Simulation summary

Crystal & Case & Method & Remark & Voronoi volume of the Cu solute [Å³] \\
\hline
Cu substituting for Ru at the coincidence interface of RuAl(110) with Si-terminated 3C-SiC(111) & most stable site, one solute atom per 1.64 nm², matched at 13:20 surface cells, rotated by 16.1°, SiC strained by 0.8% and -1.3% & DFT-r2SCAN & an idealized interface, with no sites tried inside the SiC; the host has moments that may be an artifact & 14.0 \\